α-As2Te3 [C2/m], Cd on As's site, on the 4i site with 6 Te neighbours at a mean 2.87 Å
functional: HSE06
distance from the Cd atom to its nearest neighbour, Te (charge +1): 2.71 Å
displacement of the Cd atom from the lattice site (charge +1): 0.79 Å
distance from the Cd atom to its nearest neighbour, Te (charge -1): 2.89 Å
displacement of the Cd atom from the lattice site (charge -1): 0.16 Å